Calculated properties

When glassy Ge40Te49.8Se10.2 is calculated with a learned potential, the ρ is 5.197 g cm⁻³, the atomic density (N) is 31.09 atoms/nm³ and the ⟨r⟩ is 2.902. When glassy 56Al2O3–44Nb2O5 (mol%) is calculated with r2SCAN+rVV10 (remark: a learned potential made the glass), the ρ is 3.985 g cm⁻³, the tensile modulus is 111 GPa, the average cation coordination number is 5.09, the average distance between bonded atoms is 1.893 angstrom and the formation energy per atom is -3.02 eV/atom. When amorphous Si24Ge16S44Se16 is calculated with r2SCAN+rVV10 (remark: a learned potential made the glass), the ρ is 2.750 g cm⁻³, the tensile modulus is 15.3 GPa, the ⟨CN⟩ is 2.77, the average distance between bonded atoms is 2.268 angstrom and the formation energy per atom is -0.436 eV/atom. When glassy As27Ge18Si13S37.4Se4.6 is calculated with a learned potential, the ρ is 3.203 g cm⁻³, the atomic density (N) is 36.67 atoms/nm³ and the ⟨r⟩ is 2.869. When amorphous As40Te60 is calculated with r2SCAN+rVV10 (remark: a learned potential made the glass), the ρ is 5.371 g cm⁻³, the tensile modulus is 19.1 GPa, the ⟨CN⟩ is 2.47 and the formation energy per atom is 0.116 eV/atom. We ran r2SCAN+rVV10 on glassy Hf0.5Y0.5O1.622N0.085 (remark: a learned potential made the glass) and found that its ρ is 7.290 g cm⁻³, its tensile modulus is 123 GPa, its average cation coordination number is 6.29, its average distance between bonded atoms is 2.204 angstrom and its formation energy per atom is -3.68 eV/atom. When glassy 88.9SiO2–11.1Li2O (mol%) is calculated with r2SCAN+rVV10 (remark: a learned potential made the glass), the ρ is 2.293 g cm⁻³, the tensile modulus is 65.8 GPa, the average cation coordination number is 3.93, the average distance between bonded atoms is 1.689 angstrom and the formation energy per atom is -2.90 eV/atom. We ran r2SCAN+rVV10 on amorphous Hf48Ta27Mg25 oxide (remark: a learned potential made the glass) and found that its ρ is 7.968 g cm⁻³, its tensile modulus is 126 GPa, its average cation coordination number is 5.86, its average distance between bonded atoms is 2.056 angstrom and its formation energy per atom is -3.38 eV/atom. We ran DFT-r2SCAN on amorphous W61Ni39 (remark: a learned potential made the glass) and found that its ρ is 16.02 g cm⁻³, its ⟨CN⟩ is 12.5, its average distance between bonded atoms is 2.717 angstrom and its formation energy per atom is 0.246 eV/atom. We ran r2SCAN+rVV10 on amorphous Ge31Te56Se13 (remark: a learned potential made the glass) and found that its ρ is 5.247 g cm⁻³, its tensile modulus is 21.2 GPa, its ⟨CN⟩ is 2.64, its average distance between bonded atoms is 2.619 angstrom and its formation energy per atom is 0.0127 eV/atom. When glassy Al0.77B0.23O1.091N0.273 is calculated with r2SCAN+rVV10 (remark: a learned potential made the glass), the ρ is 2.902 g cm⁻³, the tensile modulus is 151 GPa, the average cation coordination number is 4.15, the average distance between bonded atoms is 1.763 angstrom and the formation energy per atom is -2.65 eV/atom. When amorphous In65Zn25Si10 oxide is calculated with r2SCAN+rVV10 (remark: a learned potential made the glass), the ρ is 6.199 g cm⁻³, the tensile modulus is 106 GPa, the average cation coordination number is 5.15, the average distance between bonded atoms is 2.087 angstrom and the formation energy per atom is -1.88 eV/atom. When glassy 25La2O3–42.5SiO2–32.5HfO2 (mol%) is calculated with r2SCAN+rVV10 (remark: a learned potential made the glass), the ρ is 5.856 g cm⁻³, the tensile modulus is 85.3 GPa, the average cation coordination number is 5.79, the average distance between bonded atoms is 2.192 angstrom and the formation energy per atom is -3.51 eV/atom. We ran r2SCAN+rVV10 on glassy Sb22Ge10Sn10Se58 (remark: a learned potential made the glass) and found that its ρ is 5.115 g cm⁻³, its tensile modulus is 20.9 GPa, its ⟨CN⟩ is 2.70, its average distance between bonded atoms is 2.616 angstrom and its formation energy per atom is -0.232 eV/atom. We ran r2SCAN+rVV10 on glassy Zr0.73Hf0.27O1.687N0.209 (remark: a learned potential made the glass) and found that its ρ is 6.622 g cm⁻³, its tensile modulus is 147 GPa, its average cation coordination number is 6.36, its average distance between bonded atoms is 2.133 angstrom and its formation energy per atom is -3.43 eV/atom. When amorphous Bi51Al40Si9 oxide is calculated with r2SCAN+rVV10 (remark: a learned potential made the glass), the ρ is 6.395 g cm⁻³, the tensile modulus is 66.5 GPa, the average cation coordination number is 4.65, the average distance between bonded atoms is 2.051 angstrom and the formation energy per atom is -2.25 eV/atom.